{"compound": "supported Ta_6 cluster on bare β-phase Si3N4(0001)", "system": "lowest total energy among the structures sampled, no cluster-surface reaction", "method": "HSE06+D3(BJ)//r²SCAN+rVV10", "remark": "the same calculation in r2SCAN+rVV10 missed its lab check; rests on an intact structure that is metastable against reacting with the surface; the surface is metastable, as it has a lower form; the flat form isn't level", "cohesive energy per atom of the adsorbed cluster, including its bonding to the surface, vs. free atoms (positive = bound) [eV]": 7.29, "E_frag (4 + 2 atoms, fragments adsorbed) [eV]": -2.46}